Computed values

## titanium carbide [#225], vacancy-assisted zinc migration, substitutional on the C site, paired with V_C
r²SCAN results
remark: this method missed its lab check
activation energy of diffusion at a fixed vacancy concentration: 2.76 eV

## gas-phase reaction Rh(EtCp)(CO)2 → Rh(EtCp)(CO) + CO
RPBE//PBE0-D3(BJ) results
remark: not checked against measurements; a ground state's spin is unsure
molar enthalpy of reaction at 298 K: 210.8 kJ mol⁻¹

## H2O on clean Al(111), non-dissociative adsorption, θ = 0.91 nm⁻²
vdW-DF2 results
remark: the same calculation in r2SCAN+rVV10 missed its lab check
adsorption energy (negative if bound): -0.22 eV

## gaseous MgF, name: magnesium monofluoride
ωB97M-V without VV10//ωB97X-D3(BJ) results
permanent electric dipole moment: 3.48 D

## Si [Fd-3m], Al on Si's site at the intrinsic stacking fault on (111), charge -1, relative to its site in the bulk
PBEsol on rescaled r2SCAN geometries (VASP) results
remark: not checked against measurements
segregation energy in a hexagonally stacked layer 0.4 Å from the fault centre: -0.050 eV
segregation energy in a hexagonally stacked layer 2.8 Å from the fault centre: -0.036 eV

## gaseous CoS, name: cobalt monosulfide
ωB97M-V without VV10//ωB97X-D3(BJ) results
permanent electric dipole moment: 5.29 D

## cyclo[CH2CH2CH2CH2CHCH] ring on Si-terminated MoSi2(112) (tetragonal phase)
detailed balance with unit sticking on r2SCAN+rVV10//rev-vdW-DF2 results
remark: the same calculation in rev-vdW-DF2 missed its lab check on binding energies
desorption rate constant at 200 °C, log10(k/s⁻¹): 3.2
desorption rate constant at 300 °C, log10(k/s⁻¹): 5.8
desorption rate constant at 400 °C, log10(k/s⁻¹): 7.5

## clean alpha-Al2O3 (0001), ordered monolayer of the sulfonic acid C4H10O3S (R-SO3H → RSO3* + H*, R = butyl, H* on a surface anion), 5.11 molecules/nm², 1 per cell
r2SCAN+rVV10 on rev-vdW-DF2 geometries results
remark: not checked against measurements
average reaction energy per adsorbate (uncoated surface and gas as reference, negative = favourable): -2.88 eV

## one additional H atom incorporated in an amorphous Ta36Si14N50 matrix, in one cell, at the highest saddle of the easiest endless path, with nearby atoms N 1.24, N 1.44, Ta 2.02 Å away, without zero-point energy
PBEsol on rescaled r2SCAN geometries results
remark: not checked against measurements; for H in metallic glasses such barriers are mostly above the measured ones; a learned potential made the glass
activation energy of permeability (per atom, from H2 gas): 0.70 eV
diffusion barrier: 1.21 eV

## decomposition of surface-bound BH2 to surface-bound BH and hydrogen adatom on Rh(211)
optB88-vdW//rev-vdW-DF2 results
remark: the same calculation in rev-vdW-DF2 missed its lab check
ETS − EIS, with the adsorbed reactant as initial state: 0.02 eV

## parallel bilayer of MgCl2 on H-MoTe2 sliding from AbA BcA to AbA CaB stacking, stacking listed bottom to top, anions in uppercase, layers strained to a common in-plane lattice constant
rev-vdW-DF2 results
remark: not checked against measurements; sensitive to the choice of valence shells
interlayer binding energy (in AbA BcA stacking): 15.14 meV/Å²
sliding barrier (out of AbA BcA stacking): 13.57 meV per unit cell
sliding barrier per area (out of AbA BcA stacking): 1.237 meV/Å²
interlayer sliding barrier starting from the AbA CaB configuration: 5.52 meV per unit cell
peak interlayer shear stress (out of AbA BcA stacking): 267 MPa

## amorphous HfO2 surface with an OH density of 6.7 nm⁻², reaction O-H* + Hf(NEtMe)4 → O-Hf(NEtMe)3* + HNEtMe (Hf(NEtMe)4 = tetrakis(ethylmethylamido)hafnium) at a full inhibitor layer of aniline (bound by aniline + OH* → C6H6N* + H2O; 4.2 per nm²), less one molecule per cell,, at a gas pressure of 10 Pa, in a 1.19 nm² simulation cell
transition-state theory on optB88-vdW//r2SCAN+rVV10 results
remark: not checked against measurements; a surface atom is drawn up, over an unknown barrier; an unconfirmed saddle; crowded by its periodic images; one patch of a glass that a learned potential made; with estimated vibrations
log10 of the net turnover frequency in s⁻¹ at 150 °C, neglecting competing reactions: -5.2
log10 of the net turnover frequency in s⁻¹ at 250 °C, neglecting competing reactions: -5.0
log10 of the net turnover frequency in s⁻¹ at 350 °C, neglecting competing reactions: -4.8

## an isolated pair of neutral B and Tl atoms, lowest electronic state found, relative to the separate atoms
scalar-relativistic PBE0 results
remark: not checked against measurements; lacks spin-orbit coupling, which matters here
interaction energy at a separation of 0.8 Å: 137.2 eV
interaction energy at a separation of 0.9 Å: 84.80 eV
interaction energy at a separation of 1 Å: 53.67 eV
interaction energy at a separation of 1.1 Å: 34.44 eV
interaction energy at a separation of 1.2 Å: 22.11 eV
interaction energy at a separation of 1.3 Å: 13.99 eV

## diamond-cubic germanium, interstitial carbon atom (C_i), q = +1, 1 unpaired spin, defect density 1e20 cm⁻³, without phonon-carrier scattering
PBEsol (partly with r2SCAN force constants) + T-matrix and Boltzmann transport results
remark: the same calculation in r2SCAN missed its lab check on dopants that give free carriers; leaves out scattering by the defect's spin or reorientation; rough, as its electronic state depends on the k-points; the host's gap nearly or wholly closes in this functional; the force constants are rough; sensitive to a small gap between the defect's levels
lattice thermal conductivity κL at room temperature for a boundary mean free path of 20 nm: 5.62 W m⁻¹ K⁻¹
lattice thermal conductivity κL at room temperature for a boundary mean free path of 100 nm: 9.88 W m⁻¹ K⁻¹
lattice thermal conductivity κL at room temperature for a boundary mean free path of 1000 nm: 15.3 W m⁻¹ K⁻¹

## GaAl7N8 [#8], phosphorus substitutional on nitrogen (P_N), ordered alloy, substitution at a 2a site surrounded by 3 aluminum and 1 gallium atoms, on average 1.91 Å away
HSE06 results
remark: a further charge may be stable
maximum stable charge state, q_max: 6 e
lower end of the stable charge-state range: 0.00 e

## monoclinic gallium(III) oxide, interstitial cobalt atom (Co_i)
HSE06 results
remark: a lower state may be missing; a further charge may be stable; this method missed its lab check
lower end of the stable charge-state range: 0.00 e